First-principles data

crystal; symmetry; functional; result
RuTi5; P63/mmc; DFT-PBEsol; "c33 206.9 GPa; c44 41.06 GPa; Voigt-Reuss-Hill Poisson ratio ν_VRH 0.361; vL (polycrystal) 5.773 km s⁻¹; transverse wave speed cT in a polycrystalline solid 2.693 km s⁻¹; elastic-constant Debye temperature TD 356.5 K"
MnMoFe2; Immm; DFT-PBEsol; "DOS within ~0.4 eV of EF 0.852 states/eV per atom; DOS spin polarization near EF 40.10 %; polycrystalline shear modulus in the Voigt-Reuss-Hill approximation 94.94 GPa; E_Hill 253.2 GPa; highest spin moment of any atom 2.596 Bohr magnetons; Voigt-Reuss-Hill Poisson ratio ν_VRH 0.333"